DFT results

| crystal | system | theory | remark | sum of the two in-plane components of the infrared intensity per cell [km/mol] |
|---|---|---|---|---|
| α-cristobalite SiO2(101) with 4.9 single silanols per nm² | band of the antisymmetric Ir-C stretch of CH bonded to two C and Ir (mixed with the skeletal bend at CH bonded to two C and Ir; rock of CH2 bonded to two C; the higher in wavenumber of 2 such; 2 modes per cell) at the reacting site after the step O-H* + Ir(EtCp)(cod) → O-Ir(cod)* + EtCpH (cod = 1,5-cyclooctadiene), 1.6 nm² cell | PBEsol | not checked against measurements; another conformer than in r2SCAN+rVV10; the product may have lower forms; rough, from few k-points | 11 |